Calculated properties

| compound | space group | functional | result |
|---|---|---|---|
| intermetallic Ta6PtAl | Pm-3, No. 200 | r²SCAN | states at Fermi level with spin-orbit coupling 0.91 per eV per atom; cohesive energy with spin-orbit coupling 7.07 eV/atom |
| Zr10CoSb5 (zirconium cobalt antimonide) | I422, No. 97 | r²SCAN | states at Fermi level with spin-orbit coupling 0.51 per eV per atom |
| HfZr3Bi2 | Cmmm | r²SCAN | states at Fermi level with spin-orbit coupling 0.69 per eV per atom |
| intermetallic Y4Ag2AuGa | R-3m, No. 166 | r²SCAN | states at Fermi level with spin-orbit coupling 0.61 per eV per atom |
| BiScSe2 (bismuth scandium selenide) | R-3m, No. 166 | r2SCAN+rVV10 | states at Fermi level with spin-orbit coupling 0.18 per eV per atom |
| intermetallic HoCuPb | P63/mmc, No. 194 | r²SCAN | states at Fermi level with spin-orbit coupling 0.33 per eV per atom |
| Cu3Te2S | Cmcm, No. 63 | r²SCAN | states at Fermi level with spin-orbit coupling 0.32 per eV per atom |
| Sr2Pd4PtSb3 | P-4m2 | r²SCAN | states at Fermi level with spin-orbit coupling 0.54 per eV per atom |
| intermetallic Ca3Pd7Bi4 | C2/m, No. 12 | r²SCAN | states at Fermi level with spin-orbit coupling 0.39 per eV per atom |
| P2Te | C2/m, No. 12 | r2SCAN+rVV10 | states at Fermi level with spin-orbit coupling 0.34 per eV per atom |
| intermetallic La8Sn5Bi | I-4, No. 82 | r²SCAN | states at Fermi level with spin-orbit coupling 0.88 per eV per atom |
| intermetallic Pt2Ga13 | P-1, No. 2 | r²SCAN | states at Fermi level with spin-orbit coupling 0.30 per eV per atom |